Simulation summary

| Compound | Case | Method | Quadrupole coupling eQVzz/h of ²⁷Al [MHz] | Net spin on the atom (in its Voronoi cell) [electrons] |
|---|---|---|---|---|
| w-AlN | Ca-B pair (Ca_Al–B_Al), charge +1, spin 1, about C1 symmetry, nucleus: Al with 4 N at 1.83 to 1.91 Å, 1.91 Å from the atom with the most spin | DD-PBE0 on HSE06 geometries | 6.61 | -0.001 |